Calculated properties

formula	system	method	remark	shortest Al–C bond [angstrom]	Al-C bond length (max) [angstrom]	d(Al–N_surf) [angstrom]	height z (z = 0 at the top heavy atom of the adsorbate-free surface) [angstrom]
bare β-Si3N4(0001)	Al atom (bonded to 3 C, and to N of the surface) of intact adsorbed AlEt3, coverage 0.67 per nm²	r²SCAN+rVV10	the surface is metastable, as it has a lower form; at best metastable, as a reacted form is lower	1.95	2.29	1.86	1.6